When Sc on Al's site next to a vacancy of N in wurtzite AlN in P63mc (charge -2, spin 1/2, about C1 symmetry, nucleus: Al with 3 N at 1.95 to 1.97 Å, 2.81 Å from the atom with the most spin) is calculated with PBEsol on HSE06 geometries, the quadrupole coupling eQVzz/h of ²⁷Al is -7.27 MHz and the net spin on the atom (in its Voronoi cell) is 0.122 electrons. When the magnesium-nitrogen pair (MgAl–NO) in α-Al2O3 (charge +3, spin 1/2, about C1 symmetry, nucleus: Al with 6 O at 1.79 to 2.15 Å, 2.56 Å from the atom with the most spin) is calculated with r2SCAN on HSE06 geometries, the quadrupole coupling eQVzz/h of ²⁷Al is 8.01 MHz and the net spin on the atom (in its Voronoi cell) is 0.002 electrons.